Simulation summary

[r²SCAN+rVV10] amorphous HfO2 with 5.0 HCl nm⁻² adsorbed on the clean surface, surface unit cell of 1.20 nm² (remark: a rebuilt layer, which a real surface needn't reach; from a provisional projection; one patch of a glass that a learned potential made): initial mean ICOHP of intact O–Hf backbonds, surface O later bonded to 1 added H = -5.46 eV, ICOHP_avg,after of retained O–Hf back bonds for surface O coordinated by 1 added H = -3.33 eV